Simulation summary

Task: estimate the DFT (r2SCAN) result for GaRhV3Nb3 (#146).
Answer: mean atomic volume 15.3 Å³ per atom

Task: estimate the hybrid DFT (HSE06) result for Heusler Co2MnGe (+3% biaxial strain in the (001) plane) (remark: doubtful).
Answer: mean atomic volume 12.4 Å³ per atom